DFT results

With rev-vdW-DF2, we obtain for Ru(chd) adsorbed on Ru(10-15) precovered with 13.3 O per nm² (1.35 nm² cell, chd: 1,3-cyclohexadiene) (remark: the layer rearranges into a higher form than its reference, and a lower one may exist; the search may have missed a lower arrangement of the layer) a shortest Ru(adsorbate)–Ru(surface) bond length of 2.71 Å, a r_max(Ru–C), adsorbate-internal bonds of 2.26 Å and a longest carbon-carbon bond length in the adsorbate of 1.54 Å.